Q: What does HSE06@PBE give for Hf2ZrMoO8 [Amm2]?
A: The magnetic moment is 0.17 Bohr magnetons per atom.

As measured, Te (A8, P3121) has a density of 6.23 g/cm³ (X-ray).
Task: estimate the GGA-PBE result for Te [C2/m].
Answer: lattice constant a 7.660 Å, lattice constant b 4.404 Å, cell parameter along the c axis 5.863 Å, density 6.428 g/cc, mean nearest-neighbour distance 3.097 Å and conventional-cell β 90.38 °

Task: estimate the GGA-PBEsol result for CrCdSe₂ [R3m] (+1% uniaxial strain along [11-20]).
Answer: avg. transverse strain εT -0.431 %

Task: estimate the PET-OMAD-S (machine-learned potential) result for TiHf₃O₈ [Amm2].
Answer: V/N 10.6 Å³ per atom

Q: What does PET-MAD-S 1.6 (machine-learned potential) give for Al₁₁Nb₂Ti₃ [P4mm]?
A: The E_f is -0.42 eV/atom.

Task: estimate the GGA-PBE result for NbZrO₄ [R3̄m] (-2.25% uniaxial strain along [11-20]).
Answer: density of states within about 0.2 eV of the Fermi energy 0.909 states/eV per atom, strain energy 2.774 meV/atom and uniaxial stress (tension positive) -3.472 GPa

Q: What does GGA-PBE give for HgIr₄Mn₂Ge [R3̄m] (+3% biaxial strain in the (0001) plane)?
A: The strain perpendicular to the (0001) plane is -2.156 %.

Q: What does GGA-PBEsol give for Ga4BiAs2Sb [Pmm2]?
A: The V/N is 26.2 Å³ per atom.